| formula | space group | theory | remark | ΔEf [eV atom⁻¹] |
|---|---|---|---|---|
| Ge₆SiC₃ | R3m | LAK | doubtful: it includes the strain energy of another functional's geometry | 0.51 |